## YAu<sub>4</sub>CuGa<sub>2</sub> (space group P4/mmm, No. 123)
HSE06 results
calculated energy band gap: 0.00 eV